First-principles data

r2SCAN+rVV10 run on Ge2Te3 in P-31m finished: shear modulus = 14 GPa, Young's modulus = 36 GPa
DFT-r2SCAN run on NdTm3S6 in P2_1/m finished: volume = 21.4 Å³/atom
DFT-r2SCAN run on Pd12PbBi3 in Pmm2 finished: net moment = 0.00 μB/atom
evGW0 run on Hf3ZrO8 in P-1 finished: theoretical band gap = 6.21 eV
DFT (LDA) run on Ti3Ge in I-4 finished: bulk modulus = 139 GPa
the study of adsorption in HSE06+D4 (starting from r2SCAN's structures) run on Ti2CN(1 1 0) slab in P4/mmm finished: adsorption energy of H by HSE06+D4 = 0.02 eV, adsorption energy of N by HSE06+D4 = 0.07 eV, adsorption energy of H less that of N by HSE06+D4 = -0.05 eV
DFT-r2SCAN run on GdPt2Zn3(11-20) slab in P6/mmm finished: surface energy = 1.37 J/m2
r2SCAN+rVV10 run on CaMgSi in Pnma finished: density = 2.26 g/cm³, energy above competing phases = -80 meV/atom, cohesive energy = 3.46 eV/atom
DFT-r2SCAN run on Hf2NbC2 in C2/c, Ni interstitial defect finished: binding energy of one added Ni atom = -1.49 eV, volume that one added Ni atom takes up = 10.3 Å³, change of the cell's net moment with one Ni atom added = 0.00 μB
DFT-HSE06 run on LiWO2(AsO4) in Pna2_1 finished: theoretical band gap = 4.71 eV
DFT-r2SCAN run on Ti3Pd4 in I4/mmm finished: largest atomic moment = 0.83 μB, magnetisation = 0.00 T, size of the spin polarisation at Fermi level = 0.00 %, lead of parallel spins over the best other order = -17 meV per magnetic atom
r2SCAN+rVV10 run on TiS3(2 0 1) slab in P2_1/m finished: surface energy = 0.34 J/m2